Within r2SCAN on r2SCAN+rVV10 geometries, a free-standing (001) slab of monoclinic (P21/c) Hf₀.₅Zr₀.₅O₂ with 6 cation layers (alternate Hf and Zr planes, 2×1 cell, no passivation, 2 Sm for Hf and 1 V_O per 53 Å² of cell area, dopants in the topmost cation layer of the face with the lower vacuum level before doping) (remark: not checked against measurements) is found to have a solution energy (taking up bixbyite Sm2O3 and giving off monoclinic HfO2) of -0.306 eV per Sm and a change on doping in the vacuum-level step (face with the higher vacuum level before doping minus face with the lower vacuum level before doping) of 1.45 eV. an unsupported 6-cation-layer ZrO₂ (101) slab cleaved from the tetragonal P42/nmc phase (indices based on a 3.6 × 3.6 × 5.2 Å unit cell, no adsorbates, 2 Sm_Zr + 1 V_O per 45 Å² cell, dopants at the slab center) was studied in r2SCAN+rVV10 (remark: not checked against measurements; the doped film is only metastable), where its solution energy (taking up bixbyite Sm2O3 and giving off monoclinic ZrO2) equals -0.134 eV per Sm and its magnitude of the change on doping in the vacuum-level step equals 0.06 eV.